{"formula": "C10H12N4O", "sg": "P2/c, No. 13", "xc": "r²SCAN+rVV10", "principal component of the electric field gradient at the oxygen site [×10²¹ V/m²]": -12.2, "η of the EFG at O": 0.87, "magnitude of CQ(O) [MHz]": 7.55, "max. NQR freq. (O) [MHz]": 2.04}
{"formula": "Sc3Fe7Cu2", "sg": "R-3m, No. 166", "xc": "r2SCAN", "bulk modulus [GPa]": 117}